First-principles data

According to HSE06-D3//r2SCAN+rVV10, CO adsorbed on α-cristobalite SiO2(101) with 4.9 Si-CH3 per nm² (coverage 0.61 per nm², intact) (remark: not checked against measurements; at best metastable, as a reacted form is lower in r2SCAN+rVV10) has an adsorption energy (negative if bound) of -0.15 eV.